Calculated properties

* baddeleyite-type HfO2, Cu–La defect pair (Cu_i–La_Hf), M_tot = 0 μ_B at q = 0, M_tot = 1 μ_B at q = -1, metastable state at q = 0: HISS (remark: one charge is never the lowest (negative U); the host also self-traps holes; such values missed their lab check) emission width at 0 K (hole capture at charge -1) 0.57 eV
* amorphous ternary oxide containing indium and zinc in a mole ratio of 1 to 1, O atom (bonded to 4 In; 3.83 Å from the defect) at interstitial H (charge +1; as a hydroxyl; nearest metals Zn at 2.5 Å, Zn at 2.5 Å, In at 2.7 Å, In at 3.0 Å and In at 3.0 Å): r2SCAN (remark: not checked against measurements; a learned potential made the glass; without the cell's charged background, about 0.2 eV higher per unit of positive charge; with the core hole its sign may differ) initial-state O 1s binding-energy shift (relative to its element's mean in the defect-free film) 0.14 eV, initial-state O 1s binding-energy shift (relative to the same atom without the defect) 0.01 eV
* α-cristobalite SiO2(101) with 4.9 single silanols per nm², reaction O-H* + La(iPrCp)3 → O-La(iPrCp)2* + iPrCpH (first ligand exchange), 1.63 nm² cell: HSE06-D3(BJ)//r2SCAN+rVV10 (remark: not checked against measurements) adsorption energy before reaction (negative if bound) -1.84 eV, reaction energy (from the separated reactants to the separated products) -0.56 eV, reaction energy (from the separated reactants to the separated products, at the best site found) -1.20 eV, reaction energy (from the separated reactants to the adsorbed products, before desorption) -1.70 eV, desorption energy of the gaseous product 1.14 eV
* bilayer model 2 of a-SiO2 on top of a-InGaZnO4, Si atom (bonded to 4 O at 1.59 to 1.68 Å; 2.8 Å from the defect's centre; 3.6 Å into the amorphous SiO2 from the interface) at an O vacancy (charge +2; 2.9 Å into the amorphous SiO2 from the interface) in a stack: HSE06 ΔSCF (remark: atoms' shifts narrowly missed their lab check; one small model of the interface; includes a wider rearrangement of the stack; atoms move off their sites; the frozen core made Si's shifts 12% too large in test molecules) core-level Si 2p binding-energy shift (relative to the mean line inside the amorphous SiO2 without the defect) 1.04 eV
* bare Rh(111) surface, ordered monolayer of the phosphonic acid C8H19O3P (R-PO(OH)2 → RPO3H* + ½ H2, R = octyl), areal density 4.6 nm⁻², 2-molecule supercell: rev-vdW-DF2 (remark: this kind of calculation missed its lab check) monolayer thickness (from the uncoated surface's top atom to the molecules', not counting H) 11.7 Å
* intermediate in the aqueous cleavage of the Ge-O bond of Ge(GeH3)(OH)2-OGeH3 (a cluster model of germanium's native oxide) by acid hydrolysis with H3O⁺, 3 further explicit waters, etchant at 1 mol/L, associative path; at this point: adduct: B3LYP-D4/C-PCM Ge-O distance (bond to the leaving group) 1.964 Å
* Sn solute atom in the Σ9 (114)/[1-10] symmetric tilt GB of face-centred cubic Ir, segregation site: most compressed Ir, boundary area per solute atom = 1.25 nm²: r2SCAN (remark: this method missed its lab check) segregation energy from a substitutional site in bulk Ir (negative if bound) 0.11 eV
* Zn2SnO4 (P4122) with 25% of the Sn sites occupied by Si (3.1×10²¹ cm⁻³), regularly spaced neutral dopants, constrained to the pristine r2SCAN cell, no SO coupling: LAK on r2SCAN geometries (remark: the same calculation in HSE06 missed its lab check; other states lie between the host-like edges) calculated change in the band gap on doping (between the host-like band edges) -0.018 eV
* Si(100)-(2×1), with one Br on each dimer atom, one impact of a neutral 25 eV He atom, incident along the normal, aimed at a point 0.1 Å from the highest Si atom, on a line that passes 0.77 Å from Br 2.1 Å above the top and 0.10 Å from Si at the top, slab at 0 K, depths below the host's highest atom, negative above it: r2SCAN molecular dynamics (remark: one trajectory, not a mean) kinetic energy of the slab (at 0.4 fs) 0.00 eV, kinetic energy of the slab (at 2.2 fs) 0.00 eV, kinetic energy of the slab (at 4.1 fs) 0.00 eV, kinetic energy of the slab (at 6.2 fs) 0.06 eV, kinetic energy of the slab (at 7.7 fs) 0.32 eV, kinetic energy of the slab (at 8.8 fs) 0.72 eV
* C dangling bond (backed by three Si) with added H near the interface of nitrided SiO2 on 4H-SiC(11-20), d = 0.8 Å into 4H-SiC from interface 1: r2SCAN (remark: one site in one model; shallow levels aren't counted; a lower structure may be missing) stable charge across the gap of 4H-SiC 0.00 e
* regular Al-O bond in the near-interface region of SiO2 on the polar surfaces of Al0.25Ga0.75N, 0.1 Å into the amorphous SiO2 from interface 1, the metal face, (0001), of Al0.25Ga0.75N against SiO2, total charge 0, reaction: Al-O + H2O → Al-OH + H-O: HISS (remark: one path at one site in one model; may include a change elsewhere in the stack; not checked against measurements) energy of the initial state relative to the neutral site alone and H2O in the gas -2.35 eV, energy of the transition state relative to the neutral site alone and H2O in the gas 0.08 eV, energy of the final state relative to the neutral site alone and H2O in the gas -0.08 eV
* interstitial H near the interface of Al2O3 on cation-terminated In0.5Ga0.5As(001), 7.3 Å into the In0.5Ga0.5As from interface 1, the upper cation-terminated (001) face of In0.5Ga0.5As against Al2O3, bonded to 1 As at charge +1, bonded to 1 Ga at charge -1, Fermi level at the VBM of In0.5Ga0.5As, against H2 molecules: r2SCAN (remark: one site in one model; not checked against measurements) formation energy (charge +1) 0.84 eV, formation energy (charge 0) 1.63 eV, formation energy (charge -1) 1.90 eV